Calculated properties

According to HSE06+D3, ordered In$_{0.125}$Ga$_{0.875}$Se$_{0.625}$S$_{0.375}$ (P3m1, trigonal) (under 1.5 GPa pressure) has a change in volume of -4.968 %.

At the DFT-PBEsol level, CoNi$_{4}$Si$_{3}$Y$_{2}$ (P-4m2, tetragonal) (under 2 GPa pressure) shows a change in volume of -1.265 %.

According to HSE06+D3, NbF5 (P4/n) (at 1.5 GPa) has a change in volume of -8.013 %.

According to r2SCAN+D3(BJ), C$_{4}$H$_{11}$NO$_{2}$ (P2$_{1}$/c, monoclinic) (under 4.5 GPa pressure) has a change in volume of -18.86 %.

According to r2SCAN+D3(BJ), SnZnSe2 (P3m1) (at 2 GPa) has a change in volume of -5.957 %.

According to DFT-r2SCAN, Fe3CoPdMn (P3m1) (at 20 GPa) has a change in volume of -9.692 %.

According to DFT-r2SCAN, Ag$_{2}$AuNi (P4/mmm, tetragonal) (under 3 GPa pressure) has a change in volume of -2.064 %.

At the DFT-HSE06 level, CuGaO$_{6}$Si$_{2}$ (R3, rhombohedral) (under 20 GPa pressure) shows a change in volume of -7.330 %.

At the r2SCAN+rVV10 level, BiGe$_{3}$ScTe$_{6}$ (R3m, rhombohedral) (under 4 GPa pressure) shows a change in volume of -9.059 %.

According to DFT-r2SCAN, As$_{2}$Ga$_{2}$In$_{5}$Sb$_{5}$ (R3m, rhombohedral) (under 3 GPa pressure) has a change in volume of -5.255 %.

At the r2SCAN+rVV10 level, Cr$_{2}$MoSe$_{4}$Te$_{2}$ (P3m1, trigonal) (under 4.5 GPa pressure) (remark: not the ground state; doubtful) shows a change in volume of -8.236 %.

At the DFT-r2SCAN level, SSc$_{2}$ (P6$_{3}$mc, hexagonal) (under 3 GPa pressure) shows a change in volume of -3.501 %.

According to DFT-r2SCAN, ordered Sn$_{1.5}$Si$_{1.5}$C$_{4}$ (R3m, rhombohedral) (under 1.5 GPa pressure) has a change in volume of -0.840 %.

According to DFT-r2SCAN, beta′-RuTa (under 12 GPa pressure) has a change in volume of -4.005 %.

At the DFT-r2SCAN level, BMn$_{2}$ (I4/mcm, tetragonal) (under 6 GPa pressure) shows a change in volume of -1.663 %.

According to DFT-r2SCAN, Ti5Se4 (I4/m) (at 7.5 GPa) has a change in volume of -6.832 %.

According to DFT-HSE06, BaMgO$_{8}$SSe (R3, rhombohedral) (under 10 GPa pressure) has a change in volume of -13.27 %.

At the DFT-r2SCAN level, In$_{2}$Nb$_{3}$Zn (P4/mmm, tetragonal) (under 3 GPa pressure) shows a change in volume of -1.993 %.

At the DFT-r2SCAN level, KScRu2O6 (P4/mmm) (at 6 GPa) shows a change in volume of -2.818 %.

At the DFT-PBEsol level, Fe$_{2}$GeNi$_{3}$ (P-3m1, trigonal) (under 1.5 GPa pressure) shows a change in volume of -0.807 %.

According to rev-vdW-DF2, VZrS2Se2 (P-3m1) (at 3 GPa) has a change in volume of -7.071 %.

At the HSE06+D3 level, F$_{6}$H$_{8}$N$_{2}$Ti (P-3m1, trigonal) (under 3 GPa pressure) shows a change in volume of -7.206 %.

At the DFT-r2SCAN level, CuN$_{2}$Na$_{5}$ (I4/mmm, tetragonal) (under 2 GPa pressure) shows a change in volume of -5.726 %.

At the DFT-r2SCAN level, Sr3Rh7Cu2 (R-3m) (at 5 GPa) shows a change in volume of -3.506 %.

According to DFT-HSE06, GeMgP$_{2}$ (I-42d, tetragonal) (under 1.5 GPa pressure) has a change in volume of -1.957 %.

According to DFT-PBEsol, hexagonal K3Bi (P63/mmc) (at 4 GPa) has a change in volume of -19.48 %.

At the DFT-PBEsol level, Co$_{3}$Nb (I4/mmm, tetragonal) (under 3 GPa pressure) shows a change in volume of -1.237 %.

According to DFT-r2SCAN, AgAu$_{3}$In$_{3}$Pd$_{2}$ (P-62m, hexagonal) (under 5 GPa pressure) has a change in volume of -3.701 %.

According to DFT-HSE06, hexagonal GaP (under 4 GPa pressure) has a change in volume of -4.055 %.

At the r2SCAN+D3(BJ) level, C$_{12}$H$_{11}$Cl$_{3}$CoN$_{6}$ (P-1, triclinic) (under 3 GPa pressure) shows a change in volume of -13.57 %.

At the DFT-r2SCAN level, Ag3Cu2NiSn2 (R3m) (at 16 GPa) shows a change in volume of -10.37 %.

At the DFT-r2SCAN level, C$_{3}$CrTaW$_{2}$ (R3m, rhombohedral) (under 3 GPa pressure) shows a change in volume of -0.917 %.